Calculated properties

Calculations on an O atom (neighbours Ga at 1.89 Å (which has 4 O), Zn at 1.93 Å (4 O), In at 2.02 Å (4 O); 3.0 Å from the defect) at an O vacancy holding one H (charge 0; as H on metal; the missing O was bonded to 2 In, 1 Ga and 1 Zn; nearest metals In at 1.9 Å, In at 2.1 Å, Zn at 2.2 Å, Ga at 3.3 Å and Ga at 3.4 Å) in InGaZnO$_{4}$ (amorphous) with LAK on r2SCAN geometries (remark: not checked against measurements; a learned potential made the glass; it may ionize in a larger cell; this form is never the stable one in HSE06) yield an isotropic ¹⁷O hyperfine coupling of -40.0 MHz, a principal ¹⁷O hyperfine value (smallest in size) of -29.4 MHz, a principal ¹⁷O hyperfine value (middle in size) of -29.6 MHz and a principal ¹⁷O hyperfine value (largest in size) of -60.8 MHz.